Simulation summary

With r2SCAN meta-GGA, we obtain for H_i in amorphous InGaZnO4 (number of atoms: 168, sample index: 4) (remark: a learned potential made the glass; not checked against measurements; the RPA puts such levels lower in energy; the trap may ionise in a larger cell) an energy separation E_C − E_T for the +1/-1 transition between the lowest-energy sites of the two charge states of -0.78 eV.